Computed values

Task: estimate the DFT-r2SCAN result for wurtzite MgS in No. 186.
Answer: net magnetic moment μ 0.00 μ_B/atom

Task: estimate the HSEsol result for Rb2TiTeSe2 in Cmcm.
Answer: average volume per atom 32.8 Å³ per atom